Simulation summary

CaMgCd2Cl8 (space group P21/m), 2 + 2 superlattice
functional: PBE+D3(BJ)
enthalpy of formation: -1.73 eV/atom